Q: What does r²SCAN give for Ca3PdGe3 (C2/m, #12)?
A: The crystallographic density Dx is 4.67 g/cc, the signed distance to the hull of all other phases (positive above) is -8 meV per atom, the E_coh per atom is 3.94 eV/atom and the N(EF) is 0.29 per eV per atom.

Task: estimate the r²SCAN result for Y8Sc24N32Br (P1, #1) (without spin polarization).
Answer: crystallographic density Dx 4.77 g/cc, E_coh per atom 6.33 eV/atom and N(EF) 0.06 per eV per atom